First-principles data

Crystal	Symmetry	Functional	Remark	Highest optical phonon frequency at Γ [1/cm]
Fr6H2BrCl3	Cm, monoclinic	DFT (PBEsol)	without LO-TO splitting	543
Ti2Pd2GeSi	R3m, rhombohedral	DFT (PBEsol)	without LO-TO splitting	311